Simulation summary

According to optB88-vdW//rev-vdW-DF2, SiH3N(CH3)2(ads) → SiH2N(CH3)2(ads) + H(ads) on Ni-terminated δ-Ni2Si(100) (axes b < a < c), Si-precovered at 13.4 nm⁻² (lateral cell area: 1.05 nm²) (remark: the same calculation in rev-vdW-DF2 missed its lab check on clean surfaces' barriers; the surface itself rearranges; it binds differently on the clean surface) has a change in transition-state energy from the clean surface, with both energies relative to the gas of 1.59 eV.

According to RPBE//rev-vdW-DF2, the reaction Rh(C2H4)2(Cp)* → Rh(C2H4)2* + (Cp)* on Rh(111) precovered with 7.6 CO per nm² (lateral cell area: 1.57 nm²) (remark: the clean surface's value is doubtful; DFT didn't follow the whole path) has a change in transition-state energy from the clean surface, with both energies relative to the gas of 0.26 eV.